DFT results

Pt₃BrCl₅ [P1, triclinic] by r2SCAN+rVV10 → density 6.69 g/cm3, cohesive energy 3.45 eV/atom
Li₃CuInSn₂ [R3m, rhombohedral] by DFT (r2SCAN) → density 5.24 g/cm3, decomposition energy ΔE_d (compound minus competing phases) 100 meV per atom, cohesive energy 2.74 eV/atom, density of states at the Fermi level 0.18 per eV per atom
Ti₇Sb [Pm3̄, cubic] by DFT (PBE) → density 5.35 g/cm3, decomposition energy ΔE_d (compound minus competing phases) 51 meV per atom, cohesive energy 5.11 eV/atom, density of states at the Fermi level 1.51 per eV per atom
LiZr3Te6 [R-3] by r2SCAN+rVV10 → density 6.04 g/cm3, decomposition energy ΔE_d (compound minus competing phases) -2 meV per atom, cohesive energy 4.56 eV/atom, density of states at the Fermi level 0.36 per eV per atom
Li₂TiTeO₆ [R3, rhombohedral] by DFT (r2SCAN) → density 4.43 g/cm3, cohesive energy 4.88 eV/atom
CuAuSe₄ [P2₁/m, monoclinic] by DFT (PBE) → density 6.88 g/cm3, decomposition energy ΔE_d (compound minus competing phases) -7 meV per atom, cohesive energy 2.93 eV/atom, density of states at the Fermi level 0.02 per eV per atom
K₂HgIBr₃ [P2₁, monoclinic] by r2SCAN+rVV10 → density 4.32 g/cm3, decomposition energy ΔE_d (compound minus competing phases) 17 meV per atom, cohesive energy 2.52 eV/atom
LaF₂ [Fm3̄m, cubic] by DFT (PBE) → density 5.68 g/cm3, decomposition energy ΔE_d (compound minus competing phases) 224 meV per atom, cohesive energy 5.64 eV/atom, density of states at the Fermi level 0.72 per eV per atom